Computed values

With r²SCAN+rVV10 shifted to the HSE06 gap, we obtain for BaZnGeSe4 in Ama2 a refractive index for 589 nm light polarised parallel to the a-axis of 2.48, a n (E ∥ b, λ = 589 nm) of 2.48 and a c-axis refractive index at 589 nm of 2.69.